DFT results

Compound  Case  Functional  Remark  (+3/+2) charge transition level above the VBM of In0.5Ga0.5As [eV]
interfacial As-vacancy–2H complex at the Al2O3/In0.5Ga0.5As(001) interface with As termination  1.1 Å into the In0.5Ga0.5As from its upper (001) interface with Al2O3, arsenic-terminated (interface 1)  TASK  one site in one model; a metastable level in HSE06; the passivant doesn't stay bonded at the defect; its depth differs with its charge; the same calculation in HSE06 missed its lab check  0.15